Simulation summary

We ran DFT (r2SCAN) on Ru2LuSi2 (100) (I4/mmm, tetragonal) (8.3 Å film) and found that its density of states within about 0.2 eV of the Fermi level is 0.598 states/eV per atom.
We ran DFT (PBE) on Ni3Te2 (100) (P21/m, monoclinic) (12.2 Å film) and found that its theoretical band gap is 0.00 eV.